formula & space group & case & theory & remark & result \\
\hline
Ba₂ZrTe₂Se₂ & I4/mmm & - & r2SCAN+rVV10 & - & volume 33.7 Å³/atom \\
TaNbC & P3m1 & spin-orbit: if heavy & Ziman's formula (on r2SCAN's electron-phonon coupling, with PBEsol's spin-orbit correction) & - & rise of the phonon-limited resistivity with temperature at 300 K in r2SCAN, with any correction for spin-orbit coupling 0.417 % per K \\
ZnAlAsSe & Pmn2₁ & - & r2SCAN+rVV10 & - & density 4.53 g/cm³; energy above competing phases 2 meV/atom; cohesive energy 3.51 eV/atom \\
BeW₆O₁₂ & R3̄ & - & DFT-r2SCAN & - & lattice thermal conductivity along a at 300 K by the Boltzmann equation in r2SCAN 15.75 W/(m K); lattice thermal conductivity along b at 300 K by the Boltzmann equation in r2SCAN 15.75 W/(m K); lattice thermal conductivity along c at 300 K by the Boltzmann equation in r2SCAN 17.48 W/(m K); free path beyond which half of the heat is carried at 300 K by the Boltzmann equation in r2SCAN 273.5 nm; mean lattice thermal conductivity with one isotope of each element at 300 K by the Boltzmann equation in r2SCAN 16.41 W/(m K); share of the heat-carrying phonons' scattering that is by four-phonon collisions at 300 K by the Boltzmann equation in r2SCAN 2.5 % \\
SrY₂Te₃ & Immm & - & r2SCAN, from the optical spectrum & - & plasma energy of the free electrons 4.27 eV \\
CdZn₃Sb₈O₁₆ & P222 & gap: HSE06, wavelength: 193, period: 100, width: 30, height: 150 & r2SCAN with the gap of HSE06, with independent particles & - & film's refractive index n at 193 nm 2.00; film's extinction coefficient k at 193 nm 1.23 \\
Ni₂Be₅ & P6/mmm & - & DFT-r2SCAN & - & bulk modulus 163 GPa \\
ordered Sn₀.₂₅Ge₀.₇₅Te & R3m & - & r2SCAN+rVV10 & - & lattice thermal conductivity in its best direction at 300 K by the Boltzmann equation in r2SCAN 2.51 W/(m K) \\
LiCrO₂ & Pnma & - & DFT-HSE06 & - & theoretical least direct gap 4.78 eV \\
Ca6FeN5 & R3c & - & Boltzmann equation in r2SCAN & without scattering by electrons or spins; metallic, and in good metals electrons carry most of the heat; the lattice part leaves out scattering by electrons, so may be too high & ratio of the best direction's lattice thermal conductivity to the worst's at 300 K by the Boltzmann equation in r2SCAN 1.02; lattice thermal conductivity in its worst direction at 300 K by the Boltzmann equation in r2SCAN 1.57 W/(m K); mean lattice thermal conductivity at 300 K by the Boltzmann equation in r2SCAN 1.58 W/(m K) \\
Ta₈MoGa₂Sn & Cccm & - & r2SCAN, from the Fermi surface & - & mean plasma frequency 2.93 eV \\
Na₂LiCl₂ & P3̄m1 & - & r2SCAN+rVV10 & - & bulk modulus 20 GPa \\